Calculated properties

Ag1 Ni4 W1 (space group F-43m, no. 216) by HSE → lowest optical phonon at the zone centre (negative if imaginary) -27.03 cm⁻¹
L12 TaRh₃, uniaxial strain ε = -2.4% along [001] by HISS+SOC (remark: without LO-TO splitting) → top optical phonon 267 cm⁻¹